DFT results

formula	symmetry	theory	remark	ΔE vs. I-42m order [meV per atom]
lanthanum bismuth aluminum oxide LaBiAl2O6	P4/nbm	WC	doubtful: it includes the strain energy of another functional's geometry	4.052